DFT results

With PET-OMAD-S (machine-learned potential), we obtain for La2CuSi (R3m) (remark: doubtful: it relaxed to a cell whose proportions differ from the given one's by over 8%) an atomic volume of 22 Å³/atom. With SevenNet-l3i5 (machine-learned potential), we obtain for monoclinic AlCaGeO4F (C2/c) an atomic volume of 12 Å³/atom. With DFT-r2SCAN, we obtain for tetragonal SrB2C2 (I4/mcm) an atomic volume of 12 Å³/atom. Calculations on triclinic ordered Ag2HgSnSe0.5S3.5 (P1) with DFT-PBEsol yield an atomic volume of 24 Å³/atom.